Computed values

| formula | space group | system | method | remark | result |
|---|---|---|---|---|---|
| La2STeH2 | P-3m1 | +3% uniaxial strain along [1-100], other dimensions held | DD-RSH-CAM | - | computed min. direct gap 2.581 eV |
| SrCuGe3 | I4mm | - | GGA-PBEsol | without LO-TO splitting | highest optical phonon frequency at Γ 223 1/cm |
| ordered SnS0.2Se0.6Te0.2 | I4mm | +2% [001] uniaxial strain | GGA-PBEsol | - | computed band-gap energy 0.0 eV |
| Mg2CoZn3 | R-3m | +2.4% [11-20]/[1-100] shear strain | GGA-PBEsol | - | DOS within ~0.2 eV of EF 0.509 states/eV per atom; ΔE vs. the undeformed cell 1.478 meV/atom; shear stress 1.320 GPa |